Simulation summary

CaZnSi2N4 (No. 82) by r2SCAN → one-dimensional r.m.s. amplitude of vibration of calcium atoms at 0 K 0.048 angstrom, one-dimensional r.m.s. amplitude of vibration of zinc atoms at 0 K 0.043 angstrom, one-dimensional r.m.s. amplitude of vibration of silicon atoms at 0 K 0.039 angstrom, one-dimensional r.m.s. amplitude of vibration of nitrogen atoms at 0 K 0.052 angstrom
Bi2Al4O9 (Pbam) by r2SCAN → one-dimensional r.m.s. amplitude of vibration of bismuth atoms at 0 K 0.030 angstrom, one-dimensional r.m.s. amplitude of vibration of aluminum atoms at 0 K 0.042 angstrom, one-dimensional r.m.s. amplitude of vibration of oxygen atoms at 0 K 0.054 angstrom